Computed values

We ran PBEsol on the (100) surface of MnFe7 in I4/mmm (3.9 Å film) (remark: doubtful) and found that its density of states within about 0.2 eV of the Fermi level is 1.113 states/eV per atom, its spin polarisation near the Fermi level is -37.75 % and its largest spin moment on one atom is 3.027 μB.
We ran HSE06 on an iodine-on-tellurium substitution in Pd2BiTe3 in P-3m1, trigonal (1 in every 18 substituted) and found that its substitution energy is 0.40 eV.
When a sulfur-on-tellurium substitution (8-fold site) in Y7Co2Te2 in Imm2, orthorhombic (1 in every 6 substituted) is calculated with r²SCAN+rVV10+SOC, the density of states within about 0.4 eV of the Fermi level is 0.840 states/eV per atom.
We ran HSE06 on CaSc4Ni5 in P4/mmm, tetragonal and found that its density of states within about 0.2 eV of the Fermi level is 0.459 states/eV per atom.
We ran PBEsol on an yttrium-on-lanthanum substitution (9-fold site) in La2Pt2Ge3 in P21/m, monoclinic (1 in every 8 substituted) and found that its density of states within about 0.4 eV of the Fermi level is 0.407 states/eV per atom.
When Cu8In in I4/mmm is calculated with PET-MAD-S 1.6 (machine-learned potential), the bulk modulus is 122 GPa.
We ran mBEEF on iron(III) oxide in R-3c, rhombohedral and found that its density of states within about 0.4 eV of the Fermi level is 0.896 states/eV per atom, its spin polarisation near the Fermi level is -29.37 % and its largest spin moment on one atom is 3.056 μB. Experimentally, it has an ordered moment of 4.9 μB (α, for Fe).
We ran MACE-MPA-0 (machine-learned potential) on a neutral Zn interstitial in Mg3Cd3Zn2S8 in P-4 (32-atom cell, from the pure elements) and found that its formation energy is 2.35 eV.
When RuRh4 in C2/m, monoclinic is calculated with LDA, the volume is 13.3 Å³/atom.
We ran PBEsol on a neutral Pu vacancy in PuPt in Cmcm (24-atom cell) and found that its density of states within about 0.4 eV of the Fermi level is 3.107 states/eV per atom, its spin polarisation near the Fermi level is 86.25 %, its net spin moment of the cell is 58.21 μB and its largest spin moment on one atom is 4.789 μB.
When the neutral bismuth self-interstitial in LaSnBi2 in P4/mmm, tetragonal (supercell of 32 atoms) is calculated with optB88-vdW, the density of states within about 0.4 eV of the Fermi level is 0.541 states/eV per atom.
When Ga8TaTe7 in P-3m1 (far pair) is calculated with SCAN, the density of states within about 0.4 eV of the Fermi level is 0.229 states/eV per atom.
When a selenium-on-sulfur substitution in BH3S in Pmc21, orthorhombic (1 in every 12 substituted) is calculated with rVV10 (remark: doubtful: the cell isn't fully relaxed), the substitution energy is 0.84 eV.
We ran HSE12s on the RhBi4 (110) surface in P4/nbm, tetragonal (film thickness 19.9 Å) and found that its calculated band gap is 0.00 eV. As measured, bulk RhBi4 (hexagonal) has a band gap of 0 eV (a metal, no gap).
When Ti4GeN2O in Amm2, orthorhombic is calculated with PBEsol, the density of states within about 0.4 eV of the Fermi level is 0.495 states/eV per atom.
When a neutral silver vacancy in Rb5AgO2Te in P4/mmm, tetragonal (supercell of 36 atoms) is calculated with DD-PBE0, the net spin moment of the cell is 1 μB.
We ran PBEsol on Hg substituting for Cd in YbCdGe in P31m (1 in 9) (remark: doubtful: two programs disagree under PBEsol) and found that its density of states within about 0.4 eV of the Fermi level is 3.259 states/eV per atom.
We ran LDA on La6GeAs3S2 in P-1, triclinic and found that its density of states within about 0.4 eV of the Fermi level is 0.281 states/eV per atom.
When Ni3Ga2Al in P-3m1, trigonal is calculated with AM05, the density of states within about 0.4 eV of the Fermi level is 0.449 states/eV per atom.
We ran r2SCAN on the (110) surface of HfZr3VN5 in I4mm (9.0 Å film) (remark: not the ground state) and found that its mean distance to the nearest neighbour is 2.151 Å, its distance between the film's outermost nuclei is 6.904 Å and its shortest distance between two atoms is 2.065 Å.
When Hf3NbMo2N6 in R3, rhombohedral is calculated with v2-sregTM, the density of states within about 0.4 eV of the Fermi level is 0.282 states/eV per atom.
When a neutral selenium vacancy (site 2 of 2) in AsSeS in P1, triclinic (supercell of 36 atoms) is calculated with r²SCAN+D3(BJ), the mean outward shift of the defect site's first shell of neighbours is -0.481 Å and the largest shift of a host atom is 1.343 Å.
We ran HSE06 on the (100) surface of Ti6Ni2N in C2/m (15.1 Å film) and found that its work function is 4.71 eV.
We ran HSE06+D3 on HfPt3S8 in C2/m, monoclinic (remark: doubtful: differences from other cells or methods may come from unequal k-meshes, smearings or other settings) and found that its hole mass (harmonic mean over directions) is 1.122 m_e.
When the ScNbGe (001) surface in P4/nmm, tetragonal (film thickness 7.4 Å) is calculated with SCAN+rVV10 (remark: doubtful: it includes the strain energy of another functional's geometry), the surface energy is 1.30 J/m2.
We ran r2SCAN on a bromine-on-sulfur substitution (next to 2 Cu and 2 Ge) in copper germanium sulfide in Imm2, orthorhombic (1 in every 15 substituted) and found that its substitution energy is 0.99 eV.
When a neutral cadmium vacancy in YbCu4Cd in F-43m, cubic (24-site supercell, all Δμ = 0 relative to the elemental phases) is calculated with r2SCAN, the formation energy is 1.52 eV.
When ordered InP0.25As0.25Sb0.5 in Amm2, orthorhombic is calculated with OFR2, the volume is 30.4 Å³/atom.
When the ordered Ge0.25Si0.75 (110) surface in I-42d, tetragonal (hydrogen-terminated film, 15.5 Å thick) is calculated with TASK, the electron affinity is 3.23 eV.
When Ge3Se5O in P1, triclinic is calculated with r2SCAN, the energy of mixing from GeO2 and GeSe2 in the P3121 structure is 52.26 meV/atom.
We ran r2SCAN on Rb3MnH5 in I4/mcm, tetragonal (remark: not the ground state) and found that its largest spin moment on one atom is 3.680 μB.
When the K2Sn3Te5 (100) surface in C2/m, monoclinic (film thickness 20.4 Å) is calculated with HSE06 (remark: doubtful), the calculated smallest direct gap is 0.616 eV.